First-principles data

When the (010) surface of Cu2SiSe3 (Cc) (5.8 Å film) is calculated with PET-OMat-S (machine-learned potential), the surface energy is 0.24 J/m2. We ran HSE12s on the Sc2KRbAs2O(100) surface (I4mm) (4.3 Å thick layer) (remark: doubtful: it includes the strain energy of another functional's geometry) and found that its surface energy is 0.70 J/m2. When the ZnHg3CdTe5(100) surface (Imm2) (6.8 Å thick layer) is calculated with HSE06, the surface energy is 0.19 J/m2. We ran PBEsol on the CuPd4(110) surface (I4/mmm) (3.9 Å thick layer) and found that its surface energy is 1.94 J/m2. We ran HISS on the Au6SrBa2(10-10) surface (P6/mmm) (14.3 Å thick layer) (remark: doubtful: it includes the strain energy of another functional's geometry) and found that its surface energy is 0.68 J/m2. We ran r²SCAN on the AlV3(110) surface (P4/mmm) (4.3 Å thick layer) and found that its surface energy is 2.32 J/m2. We ran HSEsol on the (10-10) surface of Mg2Ni3As (P63/mmc) (12.9 Å film) (remark: doubtful: it includes the strain energy of another functional's geometry) and found that its surface energy is 1.60 J/m2. When the (100) surface of Sr2ZnPAs (P21/m) (14.1 Å film) is calculated with PBEsol, the surface energy is 0.41 J/m2.